Calculated properties

Crystal & Symmetry & Case & Method & Remark & Result & experiment \\
\hline
BiSbNb2O8 & P-1, No. 2 & - & DFT (LDA) & doubtful & hole mass (harmonic mean over directions) 1.905 m_e & - \\
NaLi2BrI2 & I4/mmm, No. 139 & at p = 3 GPa & AM05 & without LO-TO splitting & highest zone-center phonon 212 cm-1 & - \\
SrPd2As2 & I4/mmm, No. 139 & - & DFT (r2SCAN) & - & density 7.503 g/cm³; mean distance to the nearest neighbour 2.715 Å; lattice constant a 4.394 Å; lattice constant c 10.32 Å; mean distance from the Sr site to its 16 nearest neighbours 3.374 Å & a = 4.383, c = 10.179 Å \\
gamma-indium monoselenide & R3m, No. 160 & - & BEEF-vdW & - & volume 33 Å³/atom & - \\
calcium tungstate & P2/c, No. 13 & +0.8% equibiaxial strain in (100) & hybrid DFT (HSE06) & - & calculated smallest direct gap 5.088 eV & - \\
HfCuGa2 & P4/mmm & - & DFT (r2SCAN) & - & formation energy -0.4 eV/atom & - \\
ordered Cd0.25Hg0.75Te & Amm2, No. 38 & +5.4% [001]/[100] shear strain & PBEsol+D3 & - & energy relative to the unstrained cell 5.810 meV/atom; shear stress 1.099 GPa & - \\
ZrS3 & P21/m & +3% uniaxial strain along [010] & rVV10 & - & energy relative to the unstrained cell 7.518 meV/atom; uniaxial stress, positive in tension 3.693 GPa & - \\
ScInSb2Se6 & Pm, No. 6 & - & HSE06+D3(BJ) & - & energy of mixing from ScSbSe3 and InSbSe3 in the P21/m structure 6.759 meV/atom & - \\
ZnCuSnSiAs4 & I-4 & - & TPSS & - & density of states within about 0.4 eV of the Fermi level 0.343 states/eV per atom & - \\
PtClBr3 & Cc & - & HSE06+D3(BJ) & - & calculated band gap 2.1 eV & - \\
HfZrVN3 & P3m1, No. 156 & - & DFT (r2SCAN) & not the ground state; doubtful & volume 11 Å³/atom & - \\
YNiAuZn & R3m & - & DFT (PBEsol) & - & bulk modulus 100 GPa & - \\
Ti2Bi & I4/mmm, No. 139 & - & r2SCAN+rVV10 & doubtful: it includes the strain energy of another functional's geometry & formation energy -0.2 eV/atom & - \\
AgSn2Te3 & Immm, No. 71 & - & DFT (r2SCAN) & - & lowest optical phonon at the zone centre (negative if imaginary) 39.18 cm⁻¹ & - \\
V2Cr3 & I4/mmm, No. 139 & - & BEEF-vdW & - & volume 12 Å³/atom & - \\
Mg2ScTaO6 & R3, No. 146 & - & DFT (PBEsol) & - & static dielectric constant 19 & - \\
SrRhZn & P4/nmm & - & PET-MAD-S 1.6 (machine-learned potential) & - & formation energy -0.4 eV/atom & - \\
AgCo7 & P4/mmm, No. 123 & - & r2SCAN+rVV10 & - & volume 12 Å³/atom & - \\
InAl3N2Sb2 & Cm, No. 8 & - & hybrid DFT (HSE06) & - & formation energy -0.3 eV/atom & - \\
monocalcium aluminate & P6_322, No. 182 & - & hybrid DFT (HSE06) & without LO-TO splitting & highest zone-center phonon 1086 cm-1 & - \\
Mo2NbIr & P42/mmc & - & SevenNet-l3i5 (machine-learned potential) & - & elastic constant C44 57.53 GPa; Poisson's ratio (Hill average) 0.366; longitudinal speed of sound in a polycrystal 5.480 km/s; transverse speed of sound in a polycrystal 2.518 km/s; elastic Debye temperature 334.0 K & - \\
Zn2AlNO2 & Cmc2_1, No. 36 & - & MS1 & - & volume 11 Å³/atom & - \\
ScBiS2 & C2/c, No. 15 & - & WC & doubtful: it includes the strain energy of another functional's geometry & formation energy -1.3 eV/atom & - \\
NaAuTe & F-43m & - & PET-MAD-S 1.6 (machine-learned potential) & - & bulk modulus 41 GPa & - \\
ZrWS2Te2 & P3m1, No. 156 & same cell size and shape as TiWS2Te2 & vdW-DF2 & - & density of states within about 0.2 eV of the Fermi level 0.441 states/eV per atom & - \\
platinum digermanide & Fm-3m, No. 225 & - & DFT (r2SCAN) & - & lattice constant a 6.016 Å; density 10.38 g/cm³; mean distance to the nearest neighbour 2.605 Å; mean distance from Ge to its 4 nearest neighbours 2.605 Å & - \\
Mg2Hf2Ti & I4/mmm & - & DFT (PBEsol) & - & density of states within about 0.2 eV of the Fermi level 0.684 states/eV per atom; shear modulus (Hill average) 43.09 GPa; Young's modulus (Hill average) 107.6 GPa; elastic constant C11 163.2 GPa; elastic constant C12 17.06 GPa; elastic constant C13 45.06 GPa & - \\
CaZnTa2N2O4 & I-42m, No. 121 & - & DFT (r2SCAN) & - & hole mass (harmonic mean over directions) 0.412 m_e; highest zone-centre vibration of the computed cell 960.1 cm⁻¹ & - \\
AgAuSn2 & P4/mmm, No. 123 & - & WC & doubtful & mean Fermi velocity 8.689 10⁵ m/s & - \\
BaZnOSe & P3m1, No. 156 & same cell size and shape as BaZnOTe & hybrid DFT (HSE06) & - & calculated smallest direct gap 2.476 eV & - \\
ordered Ga0.8Al0.2Sb & I-4m2, No. 119 & - & DFT (PBEsol) & without LO-TO splitting & highest zone-center phonon 329 cm-1 & - \\